Simulation summary

formula; symmetry; case; theory; theoretical band gap [eV]
In2AlGaSe4; P1; -; WC; 0.47
Y6C2NO3; C2/m, No. 12; at 2 GPa; r²SCAN-L; 0.00